When Ag2Cu5 [R-3m] is calculated with vdW-DF-C09 (remark: doubtful: it includes the strain energy of another functional's geometry), the energy relative to the I4/mmm structure is 49.97 meV/atom. When Al7P2As3Sb2 [Cm] is calculated with r²SCAN, the volume is 23.9 Å³/atom. When W3TiHf2C2 [P3m1] is calculated with PBEsol, the volume is 14.6 Å³/atom. When Pd2USi2 [I4/mmm] (+2.4% (001) biaxial strain) is calculated with r²SCAN (remark: doubtful: the cell isn't fully relaxed), the density of states within about 0.4 eV of the Fermi level is 0.598 states/eV per atom, the largest spin moment on one atom is 2.459 μB, the energy relative to the unstrained cell is -22.95 meV/atom and the mean in-plane stress, positive in tension is 1.115 GPa. In experiments on unstrained Pd2USi2 (ThCr2Si2 type, I4/mmm), the ordered moment is 1.9 μB (for U, 8 K, elastic neutron scattering). We ran PBEsol+DMFT on MoHf2SiC4 [P3m1] (P3m1 site ordering, fraction of unlike pairs = 40%) and found that its largest lasting moment of a d shell in the paramagnet is 0.205 μB, its largest instantaneous moment of a d shell is 1.732 μB and its mass enhancement of the quasiparticles is 1.132. When chalcopyrite copper thiogallate (uniaxial strain ∥ [100]: +1.5%, transverse dimensions constant) is calculated with r²SCAN (remark: doubtful: two programs disagree under PBEsol), the energy relative to the unstrained cell is 1.344 meV/atom. We ran PET-OMAD-S (machine-learned potential) on BaWO4 [Cmcm] and found that its energy relative to the I41/a structure is 70.96 meV/atom. We ran r²SCAN+D3(BJ) on C8H7BrO2 [P-1] (remark: doubtful) and found that its hole mass (harmonic mean over directions) is 3.317 m_e. When Co3NbGe2 [P4/mmm] is calculated with r²SCAN (remark: doubtful: it includes the strain energy of another functional's geometry), the energy of formation is -0.03 eV/atom. We ran DD-r²SCANH on MoLaN3 [Ama2] and found that its computed band gap is 1.90 eV. We ran r²SCAN+D3(BJ) on carbon diselenide [P42/mnm] and found that its volume is 30.7 Å³/atom. We ran r²SCAN on Cd2Pb3S3Se2 [Imm2] and found that its mean electron mass is 0.72 m_e.